{"formula": "monoclinic Sb2S2Se", "sg": "C2/m, no. 12", "case": "Cl-for-S substitution (Cl_S) (3-fold site), 1 of 12 replaced", "xc": "r²SCAN+D3(BJ)", "lattice constant a [Å]": 14.53, "lattice constant b [Å]": 3.885, "lattice constant c [Å]": 9.602, "mean distance from the doped site to its 3 nearest neighbours [Å]": 2.895, "change in volume per atom [%]": 1.352}
{"formula": "orthorhombic Y6Bi2SbO6", "sg": "Fmmm, no. 69", "xc": "optB88-vdW", "density of states within about 0.4 eV of the Fermi level [states/eV per atom]": 0.144}